DFT results

The (10-2) surface of IrP3O9 (P-1) was studied in r²SCAN, where its ionization potential equals 7.37 eV.
Within r²SCAN+rVV10, the (11-20) surface of CdSbAs (P3m1) is found to have an ionization potential of 4.31 eV.
Within r²SCAN, the (0 0 1) surface plane of Sr2Sn (Pnma) is found to have an ionization potential of 2.59 eV.
The (10-14) surface plane of CaPb(BO3)2 (R-3) was studied in r²SCAN, where its ionization potential equals 6.62 eV.
Within r²SCAN+rVV10, the (201) surface of Ba2AsS3I (Pnma) is found to have an ionization potential of 4.61 eV.
The (010) surface of AgHgBr3 (P21/m) was studied in r²SCAN+D4, where its ionization potential equals 6.59 eV.
The (1 0 0) surface plane of Bi2(SeO3)3 (P21/c) was studied in r²SCAN, where its ionization potential equals 6.86 eV.
Within r²SCAN, the (010) surface of Zr2SnO5 (Pmmn) is found to have an ionization potential of 5.17 eV.
The (1 0 0) surface plane of ordered Mg0.25Hg0.75Te (P-43m) was studied in r²SCAN+rVV10, where its ionization potential equals 5.53 eV.
Within r²SCAN+rVV10, the (11-20) surface plane of ordered Mg0.8Zn0.2Se (R3m) is found to have an ionization potential of 6.20 eV.
The (1 1 1) surface plane of ZrSnO4 (P2/c) was studied in r²SCAN, where its ionization potential equals 7.20 eV.
The (101) surface of Sr2CaP2 (Pnma) was studied in r²SCAN, where its ionization potential equals 2.17 eV.